formula; symmetry; case; method; remark; result
AlGaSb2; P3m1, trigonal; He_i^{0} center, 36-atom simulation cell, with respect to the elemental phases; r2SCAN meta-GGA; -; formation energy E_f 0.42 eV
AsBi3Ca2Mg4; P3m1, trigonal; In_Mg center (site 3 of 4), 8.33% In-doped; r2SCAN meta-GGA; doubtful; "total spin magnetic moment of the cell 0.334 Bohr magnetons; maximum local spin moment 0.056 Bohr magnetons"